| crystal | symmetry | theory | ΔEf [eV per atom] |
|---|---|---|---|
| ordered WGe₀.₂Si₀.₈ | No. 123 | DFT (r2SCAN) | 0.27 |
| Sn₂GeS₂Se₄ | No. 156 | HSE06+D3(BJ) | -0.38 |